Calculated properties

rutile WO$_2$ (001) surface in P4$_2$/mnm, #136, 4.1 Å film; DFT (PBE); mean distance to the nearest neighbour: 1.958 Å; distance between the film's outermost nuclei: 2.560 Å; shortest distance between two atoms: 1.953 Å
Si$_4$Ge$_2$As$_3$P$_3$, two-dimensional (2D) nanosheet; DFT (PBE); mean distance to the nearest neighbour: 2.347 Å; height between the outermost atoms: 4.867 Å; lattice constant a: 3.658 Å; lattice constant b: 21.30 Å; mean distance from Ge to its 4 nearest neighbours: 2.403 Å; mean distance from Si to its 4 nearest neighbours: 2.373 Å
M'-type LuTaO$_4$ (010) surface, 16.2 Å film; DFT (PBEsol); mean distance to the nearest neighbour: 1.959 Å; distance between the film's outermost nuclei: 15.36 Å; shortest distance between two atoms: 1.847 Å
TiTe2 in Fd-3m, (001) surface, 5.4 Å film; DFT (PBEsol); mean distance to the nearest neighbour: 2.627 Å; distance between the film's outermost nuclei: 3.354 Å; shortest distance between two atoms: 2.625 Å
Cr$_3$Te$_2$Se (11$\bar{2}$0) surface in P$\bar{6}$m2, #187, 3.8 Å film; DFT (PBEsol); mean distance to the nearest neighbour: 2.590 Å; distance between the film's outermost nuclei: 2.557 Å; shortest distance between two atoms: 2.478 Å
D03 Fe3Ga in Fm-3m, (110) surface, 8.0 Å film; DFT (PBEsol); mean distance to the nearest neighbour: 2.430 Å; distance between the film's outermost nuclei: 6.649 Å; shortest distance between two atoms: 2.387 Å
low quartz (SiO$_2$), (0001) surface plane, 5.5 Å film; DFT (PBEsol); mean distance to the nearest neighbour: 1.576 Å; distance between the film's outermost nuclei: 4.477 Å; shortest distance between two atoms: 1.521 Å
Ba2PCl in R-3m, (11-20) surface, 9.2 Å film; DFT (r2SCAN); mean distance to the nearest neighbour: 3.075 Å; distance between the film's outermost nuclei: 6.740 Å; shortest distance between two atoms: 3.044 Å
RbGaF$_4$, (100) slab, about 7 Å thick (on the ordered crystal's own axes), with Br for the outermost F; DFT-LDA (remark: doubtful); mean distance to the nearest neighbour: 2.071 Å; height between the outermost atoms: 7.910 Å; distance from a replaced site to the nearest atom of the rest of the film: 2.421 Å
Pt$_2$Ga$_3$ (0001) surface in P$\bar{3}$m1, #164, 5.2 Å film; DFT (PBEsol); mean distance to the nearest neighbour: 2.577 Å; distance between the film's outermost nuclei: 3.434 Å; shortest distance between two atoms: 2.558 Å
HfTaCN in R3m, (11-20) surface, 4.7 Å film; DFT (PBEsol); mean distance to the nearest neighbour: 2.150 Å; distance between the film's outermost nuclei: 3.244 Å; shortest distance between two atoms: 2.101 Å
graphite (C) in P6$_3$/mmc, #194, two-dimensional (2D) nanosheet, 5 layers; rev-vdW-DF2; mean distance to the nearest neighbour: 1.424 Å; height between the outermost atoms: 13.26 Å; mean spacing of the layers: 3.315 Å
Ni$_2$MnGa (100) surface in I4/mmm, #139, 7.5 Å film; DFT (PBEsol); mean distance to the nearest neighbour: 2.440 Å; distance between the film's outermost nuclei: 5.782 Å; shortest distance between two atoms: 2.364 Å
hcp Al (10$\bar{1}$0) surface, 9.8 Å film; DFT (PBEsol); mean distance to the nearest neighbour: 2.808 Å; distance between the film's outermost nuclei: 8.022 Å; shortest distance between two atoms: 2.802 Å
HfZrO$_4$ in I4$_1$/a, #88; DFT (PBEsol) (remark: doubtful); mean distance to the nearest neighbour: 2.064 Å; mean distance from Hf to its 4 nearest neighbours: 2.084 Å; mean distance from Zr to its 4 nearest neighbours: 2.060 Å
Co2Pd in I4/mmm, (110) surface, 5.5 Å film; DFT (PBEsol); mean distance to the nearest neighbour: 2.408 Å; distance between the film's outermost nuclei: 3.892 Å; shortest distance between two atoms: 2.297 Å
HfZrC2 in R-3m, (11-20) surface, 9.9 Å film; DFT (PBE); mean distance to the nearest neighbour: 2.227 Å; distance between the film's outermost nuclei: 8.078 Å; shortest distance between two atoms: 2.169 Å
NbCoPb in F-43m, (110) surface, 4.2 Å film; DFT (PBEsol); mean distance to the nearest neighbour: 2.405 Å; distance between the film's outermost nuclei: 2.956 Å; shortest distance between two atoms: 2.253 Å
Sn$_2$Ge$_2$C (010) surface in Cm, #8, 7.9 Å film; DFT (PBE); mean distance to the nearest neighbour: 2.301 Å; distance between the film's outermost nuclei: 7.615 Å; shortest distance between two atoms: 1.936 Å
HfMoAs$_4$ (010) surface in Cm, #8, 10.1 Å film; DFT (PBEsol); mean distance to the nearest neighbour: 2.551 Å; distance between the film's outermost nuclei: 8.626 Å; shortest distance between two atoms: 2.448 Å
GaSbSe$_2$Te in R3m, #160, two-dimensional (2D) nanosheet, 3 layers; PBE+D3(BJ); mean distance to the nearest neighbour: 2.731 Å; height between the outermost atoms: 25.46 Å; mean spacing of the layers: 9.358 Å
RuNiSi$_2$ (010) surface in Pmn2$_1$, #31, 16.4 Å film; DFT (PBE); mean distance to the nearest neighbour: 2.342 Å; distance between the film's outermost nuclei: 15.27 Å; shortest distance between two atoms: 2.283 Å
PdNiGe (001) surface in P4/nmm, #129, 18.6 Å film; DFT (PBEsol); mean distance to the nearest neighbour: 2.405 Å; distance between the film's outermost nuclei: 16.50 Å; shortest distance between two atoms: 2.351 Å
Zr$_2$Fe (101) surface in I4/mcm, #140, 6.3 Å film; DFT (r2SCAN); mean distance to the nearest neighbour: 2.508 Å; distance between the film's outermost nuclei: 4.658 Å; shortest distance between two atoms: 2.466 Å